| Compound | Symmetry | Case | Functional | Remark | Result | lab value |
|---|---|---|---|---|---|---|
| DySI | Pmmn | n-type conduction | HSE06 hybrid DFT | - | Seebeck coefficient (1e+18 cm⁻³ doping, 300 K) -612 μV K⁻¹; Seebeck coefficient (1e+19 cm⁻³ doping, 300 K) -418 μV K⁻¹; Seebeck coefficient (1e+20 cm⁻³ doping, 300 K) -250 μV K⁻¹; Seebeck coefficient (1e+21 cm⁻³ doping, 300 K) -112 μV K⁻¹ | - |
| Y<sub>3</sub>MnAu<sub>5</sub> | R-3 | - | r2SCAN meta-GGA | - | F<sub>vib</sub> including zero-point energy at 50 K 17 meV per atom; F<sub>vib</sub> including zero-point energy at 100 K 9 meV per atom; F<sub>vib</sub> including zero-point energy at 200 K -22 meV per atom; F<sub>vib</sub> including zero-point energy at 298 K -65 meV per atom; F<sub>vib</sub> including zero-point energy at 600 K -241 meV per atom; F<sub>vib</sub> including zero-point energy at 1000 K -534 meV per atom | - |
| U<sub>2</sub>OsC<sub>2</sub> | I4/mmm | - | r2SCAN meta-GGA | - | ΔH<sub>f</sub> -0.29 eV per atom | - |
| Zn(N3)2 | P21/c | - | HSE06 hybrid DFT | - | high-frequency dielectric constant 2.93; RI 1.71; Δn 0.357; electronic zero-frequency reflectivity R(0) 0.069; electronic polarizability 8.72 Å³ per formula unit | - |
| BaMnRhO<sub>6</sub> | P312 | at 600 kelvin | r2SCAN meta-GGA | - | median heat-carrier speed in the least thermally conductive direction 1.9 km/s; τ<sub>median</sub> of heat carriers along the axis of smallest κ 5.2 ps | - |
| TaB2 | I41/amd | - | r2SCAN meta-GGA | - | square root of the per-axis mean-square displacement (MSD) of Ta at 298 K 0.048 angstrom; square root of the per-axis mean-square displacement (MSD) of B at 298 K 0.059 angstrom | - |
| MgSn<sub>5</sub>Te<sub>6</sub> | C2/m | at 300 kelvin | r2SCAN+rVV10 | - | lattice thermal conductivity along the a axis within a single 100 nm grain 1.1 W m-1 K-1; lattice thermal conductivity κ<sub>L</sub> of an individual 100 nm crystallite along the b axis 1.0 W m-1 K-1; intragranular κ<sub>lat</sub> along the c axis (grain size 100 nm) 1.2 W m-1 K-1 | - |
| Sr<sub>8</sub>Fe<sub>2</sub>Ru<sub>2</sub>O<sub>13</sub> | C2/m | - | r2SCAN+U | - | mean onsite force constant of the strontium atoms 117 N/m; mean onsite force constant of the iron atoms 281 N/m; mean onsite force constant of the ruthenium atoms 339 N/m; mean onsite force constant of the oxygen atoms 153 N/m | - |
| BaLa2S4 | I-42d | at 300 K | r2SCAN+rVV10 | - | phonon frequency below which 50% of the heat is carried 41 cm⁻¹; phonon frequency below which 90% of the heat is carried 108 cm⁻¹ | - |
| Cd(OH)Cl | P6<sub>3</sub>mc | - | r2SCAN meta-GGA | signs depend on the cell's orientation | SHG tensor component d<sub>33</sub> 3.66 pm/V; SHG tensor component d<sub>31</sub> -0.80 pm/V | - |
| Mn<sub>2</sub>Si(P<sub>2</sub>O<sub>7</sub>)<sub>2</sub> | C2/c | - | r2SCAN+U | - | phonon cutoff frequency 1310 cm⁻¹; ω<sub>LO</sub>,max at Γ 1310 cm⁻¹; average phonon frequency ⟨ω⟩ 522 cm⁻¹; Debye temperature from the first moment of the phonon density of states 1001 K; largest gap in the phonon spectrum 148 cm⁻¹; E<sub>ZPE</sub> 97.1 meV per atom | - |
| Sb<sub>4</sub>As<sub>2</sub>Se<sub>3</sub> | C2/m | - | r2SCAN+rVV10 | - | density of states at the Fermi level with spin-orbit coupling 0.04 per eV per atom | - |
| NbVO<sub>4</sub> | I4<sub>1</sub>md | inner-shell 3d5/2 electrons of Nb atoms | r2SCAN+U | - | core-electron binding energy (CEBE) measured from the VB top 205.99 eV | - |
| Er4Sb3 | I-43d | - | r2SCAN meta-GGA | - | Drude plasma frequency 2.4 eV; v<sub>F</sub>,rms 0.25 ×10⁶ m/s; sum of the spin-up and spin-down DOS at the Fermi energy 0.93 per eV per atom; electron–phonon coupling constant λ 0.56; transport electron-phonon coupling constant 0.59; phonon energy at 50% of the integrated transport EPC strength λ<sub>tr</sub> 9.5 meV | - |
| rhombohedral FeF<sub>3</sub> | - | at 300 kelvin | r2SCAN+U | - | frequency ω at which the normalized cumulative κ<sub>L</sub> of 100 nm grains reaches 50% 94 cm⁻¹; frequency ω at which the normalized cumulative κ<sub>L</sub> of 100 nm grains reaches 90% 326 cm⁻¹ | - |
| AgMgF4 | P21/c | - | r2SCAN and HSE06 | - | high-frequency dielectric constant 2.57; ionic dielectric constant 3.88; RI 1.60; Δn 0.101; electronic zero-frequency reflectivity R(0) 0.053; electronic polarizability 6.14 Å³ per formula unit | - |
| LaMn2O5 | Pbam | at 600 K | r2SCAN+U | - | phonon frequency below which 50% of the heat is carried 63 cm⁻¹; phonon frequency below which 90% of the heat is carried 191 cm⁻¹ | - |
| C<sub>12</sub>H<sub>6</sub>Li<sub>2</sub>O<sub>4</sub> | P2<sub>1</sub>/c | n-type conduction | r2SCAN + SOC | - | Seebeck coefficient (1e+18 cm⁻³ doping, 600 K) -750 μV K⁻¹; Seebeck coefficient (1e+19 cm⁻³ doping, 600 K) -552 μV K⁻¹; Seebeck coefficient (1e+20 cm⁻³ doping, 600 K) -353 μV K⁻¹; Seebeck coefficient (1e+21 cm⁻³ doping, 600 K) -154 μV K⁻¹ | - |
| RuSeS | P2<sub>1</sub>3 | - | r2SCAN meta-GGA | - | F<sub>vib</sub> including zero-point energy at 50 K 47 meV per atom; F<sub>vib</sub> including zero-point energy at 100 K 46 meV per atom; F<sub>vib</sub> including zero-point energy at 200 K 35 meV per atom; F<sub>vib</sub> including zero-point energy at 298 K 16 meV per atom; F<sub>vib</sub> including zero-point energy at 600 K -85 meV per atom; F<sub>vib</sub> including zero-point energy at 1000 K -276 meV per atom | - |
| Y<sub>5</sub>ScN<sub>6</sub> | C2/m | n-type conduction | r2SCAN + SOC | The undoped crystal's own electrons and holes change the coefficient by 10 μV/K or more up to 10¹⁸ per cm³ at 600 K and up to 10¹⁹ at 900 K, and the second set's often at heavier doping and lower temperature too. Those values hang on the gap, and on giving electrons and holes the same relaxation time. r2SCAN usually makes a gap too narrow. HSE06 gives these bands a gap of 1.05 eV | Seebeck coefficient (1e+18 cm⁻³ doping, 300 K) -439 μV K⁻¹; Seebeck coefficient (1e+19 cm⁻³ doping, 300 K) -246 μV K⁻¹; Seebeck coefficient (1e+20 cm⁻³ doping, 300 K) -89 μV K⁻¹; Seebeck coefficient (1e+21 cm⁻³ doping, 300 K) -21 μV K⁻¹ | - |
| Cu<sub>2</sub>CoCrO<sub>4</sub> | P-3m1 | - | r2SCAN+U | - | u<sub>rms</sub>,∥c(Cu, 298 K) 0.056 angstrom; rms vibrational amplitude of copper in a direction perpendicular to c at 298 K 0.106 angstrom; u<sub>rms</sub>,∥c(Co, 298 K) 0.053 angstrom; rms vibrational amplitude of cobalt in a direction perpendicular to c at 298 K 0.052 angstrom; u<sub>rms</sub>,∥c(Cr, 298 K) 0.059 angstrom; rms vibrational amplitude of chromium in a direction perpendicular to c at 298 K 0.056 angstrom | - |
| MgGeF<sub>6</sub> | R-3 | p-type conduction | HSE06 + SOC | The holes are so heavy that they may hop rather than move in bands, which the calculation assumes | Seebeck coefficient (1e+18 cm⁻³ doping, 300 K) 869 μV K⁻¹; Seebeck coefficient (1e+19 cm⁻³ doping, 300 K) 670 μV K⁻¹; Seebeck coefficient (1e+20 cm⁻³ doping, 300 K) 472 μV K⁻¹; Seebeck coefficient (1e+21 cm⁻³ doping, 300 K) 276 μV K⁻¹ | - |
| Pb<sub>3</sub>(AsO<sub>4</sub>)<sub>2</sub> | P2<sub>1</sub>/c | - | r2SCAN meta-GGA | - | ΔE<sub>hull</sub> 0.0 meV per atom; energy of cohesion 4.29 eV per atom; volumetric mass density 7.46 g/cm³; spin-orbit-corrected formation energy per atom -1.373 eV per atom | density 7.8 g/cm³, formation enthalpy -1780.2 kJ/mol (298 K) |
| Na<sub>2</sub>PtS<sub>2</sub> | Cmc2<sub>1</sub> | p-type conduction | HSE06 + SOC | - | Seebeck coefficient (1e+18 cm⁻³ doping, 900 K) 818 μV K⁻¹; Seebeck coefficient (1e+19 cm⁻³ doping, 900 K) 620 μV K⁻¹; Seebeck coefficient (1e+20 cm⁻³ doping, 900 K) 421 μV K⁻¹; Seebeck coefficient (1e+21 cm⁻³ doping, 900 K) 224 μV K⁻¹ | - |